compound	space group	system	functional	remark	result
Sr2SnS4	Ama2	(100) surface, ending in half a plane of Sr over S, from the bulk band edges	HSE	-	EA 2.01 eV
BeSnF4	P21/m	-	r2SCAN+rVV10	-	energy per unit area required to peel a layer from the bulk 23.4 meV Å⁻²; exfoliation energy per atom 64 meV atom⁻¹; interlayer binding energy without relaxation of the isolated layer 31.4 meV Å⁻²
wurtzite MgTe	-	substitutional Sc on the Mg site, growth conditions giving the lowest defect formation energy	r2SCAN+rVV10 with HSE06 band edges	-	energy of defect formation with the Fermi level at the gap centre 0.62 eV
Ag₂InGaTe₄	I4̄	substitutional Mg on the In site	r2SCAN+rVV10 with HSE06 band edges	-	(0/−) CTL above the VBM 0.04 eV; (0/−) CTL below the CBM 1.09 eV
(010)-oriented RbAg₃Te₂ surface	C2/m	top layer RbAg₃Te₂, then RbAg₃Te₂, from the bulk band edges	HSE	-	ionization potential (IP) 4.55 eV
ScWN₃	P2₁/m	Sc on the W site	r2SCAN with HSE06 band edges	further charges may be stable	(3+/2+) CTL above the VBM 0.77 eV; (3+/2+) CTL below the CBM 1.82 eV; (2+/+) CTL above the VBM 1.33 eV; (2+/+) CTL below the CBM 1.26 eV; (+/3−) CTL above the VBM 1.60 eV; (+/3−) CTL below the CBM 0.99 eV
(101̄1)-oriented KAsF₆ surface	R3̄	top layer half a plane of K, then F	r²SCAN	-	shift of the outer K atoms toward the vacuum, relative to the slab midplane -0.48 Å
ZnPt3O6	Cmmm	(001) surface, ending in half a plane of Pt2O2 over ZnPtO4	r²SCAN	-	shift of the outer Pt atoms toward the vacuum, relative to the slab midplane -0.40 Å; shift of the outer O atoms toward the vacuum, relative to the slab midplane 0.28 Å
monoclinic ZrO₂	-	defect pair of substitutional Cl on the O site and the O self-interstitial	PBE0	Cl_O–O_i(+3) has rearranged away from the named sites	pair binding energy (Cl(O)⁺ + Oᵢ²⁺ -> (Cl(O)–Oᵢ)³⁺, energy cost of separating the pair) 0.44 eV
(011̄2)-oriented dolomite-type MgSn(BO₃)₂ surface	-	top layer half a plane of O, then half a plane of B₂O₂, half a plane of O and MgSn	r²SCAN	-	occupied surface-state energy referenced to the valence band top 0.52 eV; mean in-plane tensile surface stress 0.8 N/m
Ge	-	defect pair of substitutional Bi and substitutional Ga	r²SCAN	-	pair binding energy (Bi(Ge)⁺ + Ga(Ge)⁻ -> (Bi(Ge)–Ga(Ge))⁰, energy cost of separating the pair) 0.41 eV
MgGeAs₂	I4̄2d	H interstitial	DD-RSH-CAM	-	(+/−) CTL above the VBM 1.24 eV; (+/−) CTL below the CBM 0.48 eV